Simulation summary

With OFR2, we obtain for Ba1 Cu1 Mg1 (P4/nmm) an electronic DOS in a window of about ±0.2 eV centered on the Fermi energy of 0.780 states/eV per atom.
Calculations on Ca1 Eu1 Fe4 Si4 (Cmmm) (-3% equibiaxial strain in (010), other strain components zero) with DFT (PBEsol) (remark: doubtful: the average over energy may be far from the value at the Fermi level itself, and can even change the other way) yield an electronic DOS in a window of about ±0.2 eV centered on the Fermi energy of 1.222 states/eV per atom.